HgMg3Se4 (No. 215); mBJ; hole effective mass (harmonic mean over directions): 0.561 m₀
TiNb3Co4Ni2Al2 (No. 8); SevenNet-l3i5 (machine-learned potential); highest Γ-point phonon frequency of the simulation cell: 382.8 cm-1
B-Ta2O5 (C2/c), at 6 GPa; r²SCAN; first-shell Ta bond distance (max.): 2.136 Å; dilatation ΔV/V: -4.240 %
Rb2NaP (No. 194), +1.5% (0001) biaxial strain; LDA; theoretical E_g^dir: 0.335 eV
AgHg2AlTe4 (No. 121), pressure: 1.5 GPa; LDA; lowest zone-center optical phonon frequency (negative if imaginary): 22.69 cm-1
AlBNAs (No. 160), -2% (11-20) biaxial strain; r²SCAN; volume per atom: 12.0 Å³/atom
FrKF2 (No. 166), -2.4% (0001) biaxial strain; PET-MAD-S 1.6 (machine-learned potential); volume per atom: 24.0 Å³/atom
Na3UO4 (No. 139); MACE-MPA-0 (machine-learned potential) (remark: without LO-TO splitting); ω_max(Γ): 588 cm-1
alpha-titanium (No. 194); PET-OMat-S (machine-learned potential) (remark: without LO-TO splitting); ω_max(Γ): 241 cm-1
Ba3In2O5Se (No. 123); SevenNet-0 (machine-learned potential); volume per atom: 19.9 Å³/atom
VNiPt2 (No. 123); WC (remark: doubtful: it includes the strain energy of another functional's geometry); enthalpy of formation: -0.39 eV atom⁻¹
SrPdO3 (No. 182); r²SCAN; lowest zone-center optical phonon frequency (negative if imaginary): 38.69 cm-1; ⟨ε_∞⟩: 4.813; n_∞ (orientational average): 2.194; Δn (n_e − n_o): 0.709
CdZn2S3 (No. 119), -1.5% (001) biaxial strain; PET-MAD-S 1.6 (machine-learned potential); mean phonon thermal conductivity κ_ph at a temperature of 300 K: 11.06 W m-1 K-1; basal-plane (⊥ c) lattice thermal conductivity at T = 300 K: 12.41 W m-1 K-1; directionally averaged lattice thermal conductivity at 300 K without isotope scattering: 11.73 W m-1 K-1
SrBa3S4 (No. 166); GGA-PBEsol; enthalpy of formation: -2.16 eV atom⁻¹
Sr2NbO4 (No. 139), cell parameters taken from Ba2NbO4; HSE; near-Fermi-level density of states (DOS, window half-width ≈ 0.2 eV): 0.343 states/eV per atom
Sr2MgP2 (No. 36); PET-MAD-S 1.6+D3(BJ) (machine-learned potential); elastic Debye temperature θ_D: 345.9 K
Zn4InGaO7 (P63/mmc), -2.4% biaxial strain in the (11-20) plane; GGA-PBEsol (remark: without LO-TO splitting); ω_max(Γ): 645 cm-1
TaW3Mo3Al (No. 146), cell parameters taken from TaNb3Mo3Al; optB86b-vdW; near-Fermi-level density of states (DOS, window half-width ≈ 0.2 eV): 0.827 states/eV per atom
CsNbOBrCl3 (No. 1), cell parameters taken from CsVOBrCl3; PET-OMAD-S (machine-learned potential); lowest zone-center optical phonon frequency (negative if imaginary): 44.56 cm-1
GaAl2P2Sb (No. 119); GGA-PBEsol; theoretical E_g^dir: 0.997 eV
nickel monoselenide (No. 225); HSE (remark: doubtful: a missing or small moment may come from starting with too little spin, or none); enthalpy of formation: -0.17 eV atom⁻¹; vs lab value: NiSe (phase not stated): formation enthalpy = -74.893 kJ/mol
Ba2MgCd3Ge4 (No. 21), -0.5% (001) biaxial strain; HSE; theoretical bandgap: 0.00 eV
antiperovskite Ca3SnO; vdW-DF2; lowest zone-center optical phonon frequency (negative if imaginary): 103.1 cm-1
NaIBr2 (No. 166); r²SCAN; lowest zone-center optical phonon frequency (negative if imaginary): 55.67 cm-1; ⟨ε_∞⟩: 3.603; n_∞ (orientational average): 1.898
Ba2SeTe (No. 123); r2SCANh; theoretical E_g^dir: 2.624 eV
silver aluminum ditelluride (No. 115); r²SCAN; hole effective mass (harmonic mean over directions): 0.290 m₀; G_Hill: 16.92 GPa; aggregate Young's modulus Y (VRH): 45.43 GPa; c11: 78.60 GPa; c12: 25.22 GPa
InGa6P7 (R3m), at 6 GPa; optB88-vdW; volume per atom: 20.4 Å³/atom
ZrFeRhGa (No. 216), -0.75% (001) biaxial strain; MACE-MPA-0 (machine-learned potential); volume per atom: 15.0 Å³/atom
Y2Ru2Zn (Immm); r²SCAN; volume per atom: 19.9 Å³/atom
niobium gallium carbide (No. 160); GGA-PBEsol; lowest zone-center optical phonon frequency (negative if imaginary): 113.6 cm-1
Be2CdZn2Te5 (I-4m2); r²SCAN; volume per atom: 27.3 Å³/atom
Mg3Zn2O5 (No. 12), ε_biax = +1.5% in the (010) plane, all other strains zero; r²SCAN; elastic strain energy: 5.538 meV atom⁻¹; average in-plane stress (σ_xx + σ_yy)/2 (tensile > 0): 6.049 GPa